CaAl2Se4 [I-4] / r2SCAN+D3(BJ) / lowest optical phonon at the zone centre (negative if imaginary): 81.04 cm⁻¹ / mean electronic relative permittivity: 5.191 / long-wavelength refractive index (mean over directions): 2.278 / birefringence (extraordinary less ordinary index): -0.085
antiperovskite Ba3SnO [Pm-3m] / LAK / formation energy: -1.6 eV per atom
In2GaAlSb4 [P-4m2] / PET-OMAD-S (machine-learned potential) / bulk modulus: 44 GPa
corundum divanadium trioxide [R-3c], -3% (10-10) biaxial strain, out-of-plane dimension fixed / GGA-PBEsol / lowest optical phonon at the zone centre (negative if imaginary): 221.3 cm⁻¹